Calculated properties

We ran r2SCAN on NiZnGa4 (I4/mcm) and found that its volume per atom is 15 Å³ per atom. We ran r2SCAN on AgCuAl2Se4 (I-4) and found that its volume per atom is 23 Å³ per atom. When Fe3Ni13 (Im-3m) is calculated with r2SCAN, the volume per atom is 11 Å³ per atom. We ran r2SCAN+U on GaVO3 (P-1) and found that its volume per atom is 11 Å³ per atom. When La2Si3O9 (P63/m) is calculated with r2SCAN0, the volume per atom is 14 Å³ per atom. We ran r2SCAN on Ag3ZnF6 (P2_1/c) and found that its volume per atom is 14 Å³ per atom. When Ti4ZnBi2 (I4/mcm) is calculated with r2SCAN+rVV10, the volume per atom is 20 Å³ per atom. We ran r2SCAN on Mg3NiGa3 (P-62m) and found that its volume per atom is 18 Å³ per atom.